{"formula": "tetragonal MgTi2Rh2Sn2", "sg": "I-42d, no. 122", "case": "gap: G0W0, wavelength: 589, thickness: 30", "xc": "r²SCAN with independent particles and G0W0's gap", "spread of the onset of absorption between polarisations [eV]": 0.07, "absorption coefficient at 589 nm [per μm]": 84.71, "limiting solar efficiency of a film 30 nm thick [%]": 17.3, "electronic permittivity by independent particles": 20.98}
{"formula": "monoclinic SbAs3S6", "sg": "Pc, no. 7", "case": "gap: HSE06, wavelength: 589, thickness: 500", "xc": "r²SCAN+rVV10 with independent particles and HSE06's gap", "spread of the onset of absorption between polarisations [eV]": 0.12, "absorption coefficient at 589 nm [per μm]": 0.00, "limiting solar efficiency of a film 500 nm thick [%]": 8.6, "electronic permittivity by independent particles": 6.88}
{"formula": "triclinic Li2Sr2MoN4", "sg": "P-1, no. 2", "case": "gap: HSE06, wavelength: 589, thickness: 500", "xc": "PBEsol with independent particles and HSE06's gap", "spread of the onset of absorption between polarisations [eV]": 0.44, "absorption coefficient at 589 nm [per μm]": 0.00, "limiting solar efficiency of a film 500 nm thick [%]": 6.3, "electronic permittivity by independent particles": 4.94}
{"formula": "SiP2OF2", "sg": "P1", "case": "gap: HSE06, wavelength: 589, thickness: 500", "xc": "r²SCAN+rVV10 with independent particles and HSE06's gap", "spread of the onset of absorption between polarisations [eV]": 2.04, "absorption coefficient at 589 nm [per μm]": 5.09, "limiting solar efficiency of a film 500 nm thick [%]": 31.2, "electronic permittivity by independent particles": 4.82}
{"formula": "beta-tetraphosphorus pentasulfide", "case": "gap: HSE06, wavelength: 589, thickness: 500", "xc": "r²SCAN with independent particles and HSE06's gap", "spread of the onset of absorption between polarisations [eV]": 0.05, "absorption coefficient at 589 nm [per μm]": 0.00, "limiting solar efficiency of a film 500 nm thick [%]": 2.0, "electronic permittivity by independent particles": 5.45, "Abbe number": 13.6}
{"formula": "monoclinic ordered Ta0.5Nb0.5TeI", "sg": "Cm, no. 8", "case": "gap: own, wavelength: 1385, thickness: 500", "xc": "r²SCAN+rVV10 with independent particles and r²SCAN+rVV10's gap", "spread of the onset of absorption between polarisations [eV]": 0.00, "absorption coefficient at 1385 nm [per μm]": 3.50, "limiting solar efficiency of a film 500 nm thick [%]": 16.6, "electronic permittivity by independent particles": 14.79}
{"formula": "monoclinic hafnium carbodiimide", "sg": "C2/c, no. 15", "case": "gap: HSE06, wavelength: 589, thickness: 500", "xc": "r²SCAN+rVV10 with independent particles and HSE06's gap", "spread of the onset of absorption between polarisations [eV]": 0.44, "absorption coefficient at 589 nm [per μm]": 0.00, "electronic permittivity by independent particles": 4.21, "Abbe number": 15.2}
{"formula": "monoclinic tin tungstate", "sg": "P21/c, no. 14", "case": "gap: G0W0, wavelength: 589, thickness: 500", "xc": "r²SCAN with independent particles and G0W0's gap", "spread of the onset of absorption between polarisations [eV]": 0.16, "absorption coefficient at 589 nm [per μm]": 0.00, "electronic permittivity by independent particles": 5.10, "Abbe number": 17.2}